First-principles data

crystal & method & result \\
\hline
Na$_{2}$Se(110) (Fm-3m)/HgCdTe$_{2}$(100) (P-4m2) [zincblende (110)] & r2SCAN+rVV10 with HSE06 band edges & E$_{v}$(Na$_{2}$Se) - E$_{v}$(HgCdTe$_{2}$) -1.38 eV; E$_{c}$(Na$_{2}$Se) - E$_{c}$(HgCdTe$_{2}$) 1.13 eV \\
Hg$_{0.1875}$Cd$_{0.8125}$S$_{0.75}$Te$_{0.25}$/In$_{0.0625}$Al$_{0.1875}$Ga$_{0.75}$Sb heterojunction grown on GaSb(110) & HSE06+SOC & E$_{v}$(Hg$_{0.1875}$Cd$_{0.8125}$S$_{0.75}$Te$_{0.25}$) - E$_{v}$(In$_{0.0625}$Al$_{0.1875}$Ga$_{0.75}$Sb) -1.286 eV; calculated E$_{g}$(Hg$_{0.1875}$Cd$_{0.8125}$S$_{0.75}$Te$_{0.25}$) 1.065 eV; calculated E$_{g}$(In$_{0.0625}$Al$_{0.1875}$Ga$_{0.75}$Sb) 0.765 eV \\